| Formula | Space group | Case | Theory | Remark | Result |
|---|---|---|---|---|---|
| wurtzite AlN | P63mc | C on N's site, charge -1 | r²SCAN | such values missed their lab check, which had only other elements | Al 2p BE(defective) − BE(pristine), initial state only, 3-atom mean for the lower-valued of 2 kinds of site at 1.9 Å from the defect centre -1.17 eV; initial-state Al 2p core-level binding energy shift relative to the pristine crystal for an atom 1.9 Å from the defect center (higher value of 2 inequivalent site types at that distance) -1.06 eV; Al 2p EB(defective) − EB(pristine) in the initial-state picture for an atom 3.0 Å from the defect centre -0.38 eV |
| α-alumina | #167 | defect pair of a H interstitial defect and a H interstitial defect, charge 0 | r²SCAN | such values missed their lab check, which had only other elements | initial-state chemical shift of the Al 2p binding energy with respect to the defect-free host, averaged over 2 atoms located 1.9 Å from the center of the defect 0.33 eV; initial-state chemical shift of the Al 2p binding energy with respect to the defect-free host, averaged over 6 atoms located 2.8 Å from the center of the defect 0.07 eV |